Calculated properties

Formula & Symmetry & Method & Electron occupation of the 2p subshell per oxygen atom & Centre of gravity of the occupied O 2p states with respect to the Fermi energy [eV] \\
\hline
GdYO₂ & No. 194 & DFT-r2SCAN & 4.9 & -5.18 \\